Calculated properties

1. wolframite-type ScNbO4(001), top layer O, then O and ScNb, from the bulk band edges: DFT-r2SCAN ionization potential 7.43 eV
2. orthorhombic CaGeO3 perovskite(010), top layer O, then Ge, from the bulk band edges: DFT-r2SCAN ionization potential 7.45 eV
3. BaMn2As2(001) in No. 139, top layer a half layer of Ba, then As, from the bulk band edges: DFT-r2SCAN (remark: The ionisation energy lies outside the usual range, so it may be wrong) ionization potential 1.36 eV
4. Ca2RuO4(001) in No. 61, top layer O, then Ca, from the bulk band edges: DFT-HSE06 ionization potential 3.66 eV
5. B1 BaO(210), top layer a half layer of BaO, then BaO, from the bulk band edges: DFT-r2SCAN ionization potential 3.11 eV; vs expt.: BaO (Fm-3m): ionisation energy = 5 eV (photoemission threshold)
6. Cd2Si2AsP3(11-1) in No. 5, top layer P, then CdSi, from the bulk band edges: DFT-HSE06 ionization potential 5.64 eV
7. LaBN2(1-10) in No. 2, top layer a half layer of N, then B, from the bulk band edges: DFT-HSE06 ionization potential 4.87 eV
8. LaCu2O4 in C2/c, (111) surface, ending in Cu over O, from the bulk band edges: DFT-HSE06 ionization potential 6.10 eV